Computed values

Crystal  Symmetry  Case  Method  Remark  Result  measured
Heusler YPd2Pb(111) slab  #225  -  r2SCAN+rVV10  -  surface formation energy 1.38 J/m2  -
aragonite-type barium carbonate  -  -  r2SCAN+U ΔSCF  -  Stokes shift of divalent europium 0.62 eV; depth of the Eu²⁺ 5d level below the conduction band minimum 0.45 eV  -
RaPd2P2  P4/mmm  (001) surface, another cut  r²SCAN  -  surface formation energy 0.92 J/m2  -
sodium erbium magnesium chloride (NaErMgCl6)  #9  -  r2SCAN+rVV10  -  mass density 3.20 g/cm^3  -
GaN: GaN with 1 F, 1 O and 2 H added, and 1 Ga and 1 N removed, in charge state −1, structure 60b5c7  -  -  Ours   (PBEsol)  -  energy relative to the starting structure -0.57 eV  -
intermetallic CsPtGa  #129  -  PBE  -  magnetization M 0.00 Bohr magnetons per atom  -
Na2Pd3Ge  R-3m  -  r2SCAN+rVV10  -  magnetization M 0.00 Bohr magnetons per atom  -
lanthanum(III) fluoride(10-11) slab  #194  -  r²SCAN  -  surface formation energy 0.70 J/m2  -
DyThAsS2  #62  -  r²SCAN  -  volume per atom 23.7 Å^3/atom  -
W4MoC5  C2  (11-2) surface  RPBE  -  RPBE E_ads(N2, molecular) -1.04 eV  -
lithium aluminum titanium oxide (LiAl3Ti2O9)  #12  -  r²SCAN  -  mass density 3.52 g/cm^3; E_hull (compound itself excluded from the hull) 76 meV atom⁻¹; cohesive energy (E_coh) 6.32 eV atom⁻¹  -
LaThAu2  Amm2  -  r²SCAN  -  magnetization M 0.00 Bohr magnetons per atom  -
wurtzite aluminium arsenide  -  -  r2SCAN+rVV10  -  computed E_gap 2.09 eV  AlAs (F-43m): band gap = 2.16 eV (approximate)
barium copper antimonide (BaCuSb)  #194  -  PBE  -  ΔH_f -0.72 eV atom⁻¹  -
Lu2NI2F  P-4m2  -  r2SCAN+rVV10  -  volume per atom 22.8 Å^3/atom  -
Nb2TcRhAs2  P-4m2  -  r²SCAN  -  mass density 8.41 g/cm^3; cohesive energy (E_coh) 5.59 eV atom⁻¹; density of states at the Fermi energy 0.034 per eV per atom  -
potassium tetrasilicate  #147  -  r²SCAN  -  ΔH_f -2.84 eV atom⁻¹  K2Si4O9 (triclinic, P-1): formation enthalpy = -4315.8 kJ/mol (298 K)
lithium indium oxide (Li3InO3)  #148  -  r²SCAN  -  ΔH_f -1.95 eV atom⁻¹  -
Ra3BiBO3  #194  -  r2SCAN+rVV10  -  volume per atom 26.9 Å^3/atom  -
intermetallic HoThAl4  #191  -  r²SCAN  -  ΔH_f -0.51 eV atom⁻¹  -
Th3Rh  Cmcm  (010) surface  r²SCAN  -  surface formation energy 0.97 J/m2  -
45 nm thick Si layer doped with 4×10²⁰ cm⁻³ As on a substrate with 3×10¹⁷ cm⁻³ B after annealing for 0.0015 s at 1250 °C with the interstitial concentration multiplied by 5  -  -  VASP (LDA)  -  extent of dopant drive-in 2.74 nm; resistance per square 122 Ω/sq; profile slope at x_j 0.389 nm/decade; activated dopant concentration at the surface 27.0 10¹⁹ cm⁻³  -
GeO2 (dopant: Al, doping density: 10^15/cm³, growth: 950 °C at anion share 1)  -  -  Ours   (r2SCAN)  an upper limit  compensating charge density (log10 of the value in cm⁻³) 12  -
half-Heusler VRuSb(311) slab  -  -  r2SCAN+rVV10  may be polar  surface formation energy 1.95 J/m2  -